DFT results

DFT-HSE06 gives AuKCl2 (space group P6_3/mmc) a mean atomic volume of 39 Å³/atom.

HSE12s gives ScY2ZnN (space group P4/mmm) a mean atomic volume of 20 Å³/atom.

DFT-HSE06 gives ordered Sr2Sb0.5As0.5 (space group P4/mmm) (remark: without LO-TO splitting) a maximum zone-center phonon frequency (no LO-TO splitting) of 142 cm^-1.

optB88-vdW gives GeIn2Te4 (space group R3m) a N(E) within ~0.2 eV of EF of 0.242 states/eV per atom.